DFT results

crystal  case  method  remark  Arrhenius activation energy for reaction from the adsorbed state (250 °C) [eV]  common logarithm of the forward reaction rate coefficient (per second, from the adsorbed state) at 250 °C  log10(k_rev/s⁻¹) at 250 °C  decadic logarithm of the reaction probability per incident molecule at 250 °C
amorphous SiO2 surface bearing 4.1 OH groups per nm²  reaction O-H* + Hf(MeCp)2Me(OMe) → O-Hf(MeCp)2(OMe)* + CH4 (Hf(MeCp)2Me(OMe) = methoxo(methyl)bis(methylcyclopentadienyl)hafnium), 1.45 nm² cell, gas at 10 Pa  transition-state theory on ωB97M-V//r²SCAN+rVV10  r2SCAN+rVV10 missed its lab check on sticking probabilities; a lower path may exist; one patch of a glass that a learned potential made; the reference surface relaxed to a lower form; the slab has a lower form; with estimated vibrations  0.93  3.5  -8.0  -1.9